DFT-HSE06 gives Al replacing B (AlB) in Ga₄BAs₅ (R3m, #160) (1 in 4) a theoretical widest gap near the Fermi level of 0.833 eV and a theoretical gap between filled and empty levels of 0.833 eV. DFT-HSE06 predicts that a neutral Ga vacancy (VGa) (site 2 of 2) in Ga₆AlAs₇ (R3, #146) (42-atom cell) (remark: doubtful) has a theoretical widest gap near the Fermi level of 1.276 eV, a net spin moment of the cell of 0.248 μB and a largest spin moment on one atom of 0.032 μB.